DFT results

Q: What does optB88-vdW on rev-vdW-DF2 geometries give for an ordered monolayer of the phosphonic acid C11H25O3P (R-PO(OH)2 → RPO3H* + ½ H2, R = undecyl) on bare NiAl(110) surface (remark: this kind of calculation missed its lab check)?
A: The packing density with the lowest energy per molecule (out of 3.46 and 4.33) is 4.33 molecules/nm².

Q: What does r²SCAN+rVV10 on rev-vdW-DF2 geometries give for an ordered monolayer of the thiol C18H38S (R-SH → RS* + H*, R = octadecyl, H* on a surface anion) on bare RuO2(110) (remark: this kind of calculation missed its lab check; r2SCAN+rVV10's magnetism here may be an artefact; at one density or more, without spin, though the layer may be magnetic)?
A: The packing density with the lowest energy per molecule (out of 2.55, 3.4 and 5.1) is 2.55 molecules/nm².

Q: What does rev-vdW-DF2 give for an ordered monolayer of the phosphonic acid C8H19O3P (R-PO(OH)2 → RPO3H* + ½ H2, R = octyl) on bare Ru(10-10) surface (remark: this kind of calculation missed its lab check)?
A: The packing density with the lowest energy per molecule (out of 3.49 and 4.36) is 4.36 molecules/nm².

Q: What does optB88-vdW on rev-vdW-DF2 geometries give for an ordered monolayer of the carboxylic acid C12H24O3 (R-COOH → RCOO* + H*, R = 11-hydroxyundecyl, H* on a surface anion) on clean monoclinic ZrO2(-111) (remark: this kind of calculation missed its lab check)?
A: The packing density with the lowest energy per molecule (out of 2.25 and 4.51) is 2.25 molecules/nm².

Task: estimate the optB88-vdW on rev-vdW-DF2 geometries result for an ordered monolayer of the phosphonic acid C11H25O4P (R-PO(OH)2 → RPO3H* + H*, R = 11-hydroxyundecyl, H* on a surface anion) on uncoated rutile-phase SnO2(110) (remark: this kind of calculation missed its lab check; sensitive to the slab's thickness; at one density or more, not every molecule is bonded to the surface; at one density or more, a proton has passed between the heads, so the equation gives their average form; at one density or more, protons moved, so the layer isn't quite the equation's product).
Answer: packing density with the lowest energy per molecule (out of 2.33, 3.11 and 4.66) 2.33 molecules/nm²

Q: What does optB88-vdW on rev-vdW-DF2 geometries give for an ordered monolayer of the sulfonic acid C10H5F17O3S (R-SO3H → RSO3* + H*, R = 1H,1H,2H,2H-perfluorodecyl, H* on a surface anion) on uncoated rutile-phase GeO2(110) (remark: this kind of calculation missed its lab check; sensitive to the slab's thickness)?
A: The packing density with the lowest energy per molecule (out of 2.24, 2.8 and 3.74) is 2.80 molecules/nm².

Task: estimate the optB88-vdW on rev-vdW-DF2 geometries result for an ordered monolayer of the alcohol C8H18O (R-OH → RO* + H*, R = octyl, H* on a surface anion) on bare β-Ga2O3(010) (remark: this kind of calculation missed its lab check; at one density or more, includes a rearrangement of the surface).
Answer: packing density with the lowest energy per molecule (out of 1.46, 2.91 and 4.37) 1.46 molecules/nm²

Q: What does rev-vdW-DF2 give for an ordered monolayer of the carboxylic acid C7H5F9O2 (R-COOH → RCOO* + ½ H2, R = 1H,1H,2H,2H-perfluorohexyl) on bare Ta(110) (remark: this kind of calculation missed its lab check; at one density or more, a carboxylate has bent over, and binds through its carbon too)?
A: The packing density with the lowest energy per molecule (out of 2.61, 3.26 and 3.72) is 3.26 molecules/nm².

Task: estimate the rev-vdW-DF2 result for an ordered monolayer of the phosphonic acid C12H24F3O3P (R-PO(OH)2 → RPO3H* + ½ H2, R = 12,12,12-trifluorododecyl) on bare Al(111) surface (remark: this kind of calculation missed its lab check).
Answer: packing density with the lowest energy per molecule (out of 3.63, 4.15 and 4.84) 3.63 molecules/nm²

Task: estimate the rev-vdW-DF2 result for an ordered monolayer of the sulfonic acid C6H6O3S (R-SO3H → RSO3* + ½ H2, R = phenyl) on bare Au(111) (remark: this kind of calculation missed its lab check; without the herringbone reconstruction).
Answer: packing density with the lowest energy per molecule (out of 3.43, 3.92 and 4.58) 4.58 molecules/nm²

Q: What does BEEF-vdW on rev-vdW-DF2 geometries give for an ordered monolayer of the sulfonic acid C4H10O3S (R-SO3H → RSO3* + H*, R = butyl, H* on a surface anion) on clean wurtzite ZnO(10-10) (remark: this kind of calculation missed its lab check)?
A: The packing density with the lowest energy per molecule (out of 2.39, 2.98 and 3.98) is 2.98 molecules/nm².

Q: What does BEEF-vdW on rev-vdW-DF2 geometries give for an ordered monolayer of the thiol C7H8S (R-SH → RS* + H*, R = benzyl, H* on a surface anion) on bare AlN(10-10) surface (remark: this kind of calculation missed its lab check)?
A: The packing density with the lowest energy per molecule (out of 2.59, 3.24 and 4.32) is 3.24 molecules/nm².

Task: estimate the optB88-vdW on rev-vdW-DF2 geometries result for an ordered monolayer of the carboxylic acid C7H6O2 (R-COOH → RCOO* + ½ H2, R = phenyl) on bare Re(0001) surface (remark: this kind of calculation missed its lab check; at one density or more, a ring has leant over, and binds through its carbons).
Answer: packing density with the lowest energy per molecule (out of 3.81, 4.36 and 5.08) 5.08 molecules/nm²

Q: What does r²SCAN+rVV10 on rev-vdW-DF2 geometries give for an ordered monolayer of the thiol C11H25NS (R-SH → RS* + H*, R = 11-aminoundecyl, H* on a surface anion) on bare anatase TiO2(101) (remark: this kind of calculation missed its lab check; at one density or more, protons moved, so the layer isn't quite the equation's product)?
A: The packing density with the lowest energy per molecule (out of 2.58, 3.45 and 5.17) is 5.17 molecules/nm².

Q: What does r²SCAN+rVV10 on rev-vdW-DF2 geometries give for an ordered monolayer of the amine C8H19N (R-NH2 → RNH2*, R = octyl) on bare ZrN(100) surface (remark: this kind of calculation missed its lab check)?
A: The packing density with the lowest energy per molecule (out of 3.18, 3.82 and 4.77) is 3.18 molecules/nm².

Q: What does r²SCAN+rVV10 on rev-vdW-DF2 geometries give for an ordered monolayer of the phosphonic acid C12H11O3P (R-PO(OH)2 → RPO3H* + ½ H2, R = biphenyl-4-yl) on bare Rh(111) surface (remark: this kind of calculation missed its lab check)?
A: The packing density with the lowest energy per molecule (out of 3.22, 4.02 and 4.6) is 4.02 molecules/nm².

Task: estimate the BEEF-vdW on rev-vdW-DF2 geometries result for an ordered monolayer of the sulfonic acid C6H6O3S (R-SO3H → RSO3* + H*, R = phenyl, H* on a surface anion) on bare GaN(10-10) (remark: this kind of calculation missed its lab check).
Answer: packing density with the lowest energy per molecule (out of 2.43, 3.04 and 4.06) 2.43 molecules/nm²